Calculated properties

[DFT-HSE06] (001)-oriented Cu6Pt surface (space group I4/mmm), 11.4 Å thick film: density of states N(E) averaged over approximately EF ± 0.2 eV = 0.253 states/eV per atom
[DFT-r2SCAN] IrNbTa2 (space group P4_2/mmc), Pt incorporated on the Ir sublattice (Pt_Ir), 1 in every 8 substituted: energy of substitution = 0.17 eV
[DFT-PBEsol] NbNa3S2Se2 (space group Fmm2), P incorporated on the Se sublattice (P_Se), 1 in every 8 substituted (remark: doubtful: the moment doesn't fit the electron count, so bands are partly filled on this k-mesh): calculated widest DOS gap near the Fermi level EF = 1.169 eV, calculated energy separation between the highest filled and lowest empty states = 0.000 eV
[DFT-HSE06] Ag2ZrCl6 (space group R-3), (11-20) surface, 9.9 Å film: conduction band minimum below the vacuum level = 4.10 eV
[DFT-PBEsol] HgZn3Cd6Se2Te8 (space group Pm): density = 6.024 g cm⁻³, average nearest-neighbor distance = 2.683 angstrom, cell length a = 7.684 angstrom, b-axis lattice constant = 4.448 angstrom, c-axis length = 18.32 angstrom, lattice parameter β (conventional cell) = 98.01 degrees
[DFT-r2SCAN] (10-11)-oriented CoRh4 surface (space group R-3m), 9.2 Å thick film (remark: doubtful): work function Φ = 4.71 eV
[PET-OMat-S (machine-learned potential)] YRh7 (space group Fm-3m), neutral Y vacancy, 32-atom cell, Y-rich: formation enthalpy = 3.32 eV
[r2SCAN+SOC] Al5Pt4Rh (space group P4/m) (remark: doubtful: it includes the strain energy of another functional's geometry): formation enthalpy = -0.98 eV/atom